Simulation summary

Compound; System; Functional; Remark; Result
OCH3-terminated α-cristobalite SiO2(101) (4.9 OCH3/nm²); butanethiol adsorbed, 1.63 nm² supercell; optB88-vdW//r²SCAN+rVV10; not checked against measurements; adsorption energy for molecular (undissociated) adsorption, negative if favorable -0.62 eV
wurtzite AlN; V_N, defect charge +3, conc. 1E20 cm-3, w/o free-carrier scattering, directional avg.; PBEsol (partly with r²SCAN force constants) + T-matrix and Boltzmann transport; "the same calculation in r2SCAN missed its lab check on dopants that give free carriers; the defect's scattering is probably a little low; a lower structure may have been missed; this charge state may not be the stable one"; "phonon heat conductivity at a temperature of 200 K 180 W/(m K); phonon heat conductivity at a temperature of 400 K 98.9 W/(m K); phonon heat conductivity at a temperature of 600 K 71.4 W/(m K)"
single Cu atom adsorbed on Ru(0001) with a monolayer of H in the fcc hollow sites; -; RPBE; the same calculation in r2SCAN+rVV10 missed its lab check on metal adatoms; E_ads (vs. isolated atom, negative = bound) -1.888 eV
free-standing 2H-WS2 monolayer with Ti at the W site; -; dielectric-dependent range-separated hybrid r²SCAN; such values missed their lab check; "E(−/0) - E_VBM 1.17 eV; E_CBM - E(−/0) 1.76 eV; ε(0/-1) − E_vac -5.27 eV; E(2−/−) - E_VBM 2.24 eV; E_CBM - E(2−/−) 0.69 eV; ε(-1/-2) − E_vac -4.19 eV"
Ti substituting for Si at the coincidence interface of C54 TiSi2(001) with bcc Ta(110); one antisite atom per 1.18 nm², matched at 6:15 surface cells, rotated by 10.7°, Ta strained by 1.6% and 0.2%, with a the shortest axis and c the longest; DFT (r2SCAN); "this method missed its lab check; an idealized interface, with no sites tried inside the Ta; the conductor would break within itself first"; "Rice–Wang ΔW_sep per antisite atom, antisite on the Ta fracture surface (negative = embrittling) 2.81 eV; change in the work of separation per area (antisite atom on the Ta fracture surface) 0.38 J/m²"
gaseous CH3I; name: iodomethane; B2GP-PLYP-D3(BJ)//ωB97X-D3(BJ); not checked against measurements; "AEA (anion consists of loosely bound fragments) 0.74 eV; VDE (fragmented anion, loosely held together) 3.02 eV"
surface reaction MoOBr_ads → MoBr_ads + O_ads on single-crystal Mo(110); -; RPBE//rev-vdW-DF2; further bonds break past the saddle; activation energy from the adsorbed reactant 0.42 eV
formerly bare TiN(100) after exchanging 1.4 N per nm² for O at 2 O per N; reaction N(surface) + 2 H2O(g) → 2 O(surface) + NH3(g) + 1/2 H2(g), 0.71 nm² surface cell; r²SCAN+rVV10; "not checked against measurements; a rebuilt layer, which a real surface needn't reach"; average reaction energy from zero to this coverage -1.57 eV
the reaction MoO2Br2(g) + 5 SiH3CH3(g) → MoSi2(s) + SiBr2(g) + 2 SiO(g) + 15/2 H2(g) + 5 CH3(g); -; r²SCAN+rVV10//rev-vdW-DF2; this method missed its lab check, putting depositions too far uphill; "E_elec(products) − E_elec(reactants) 12.62 eV; ΔG_rxn (200 °C, each gas at 1 bar) 5.94 eV; ΔG_rxn (300 °C, each gas at 1 bar) 4.74 eV; ΔG_rxn (400 °C, each gas at 1 bar) 3.53 eV"
the gas-phase dissociation CO2 → CO + O; -; B2GP-PLYP-D3(BJ)//ωB97X-D3(BJ); not checked against measurements; BDE at 0 K 5.48 eV
gaseous PbOCl⁺; singlet, rearranged, cation of: chlorooxolead; ωB97X-D3(BJ); -; ZPE 0.091 eV
H transfer from adsorbed CH2NH to the Si/Ti-terminated C54-TiSi2(131) surface (unit cell with a < b < c) to give CH2N* and H*; -; rev-vdW-DF2; -; "length of the breaking N-H bond in the transition state 1.60 Å; TS imaginary mode frequency with a frozen slab (absolute value) 508 cm^-1; Q_ads^TS (Bader, net) -1.45 e; E_ZPE(TS) − E_ZPE(IS) -0.20 eV"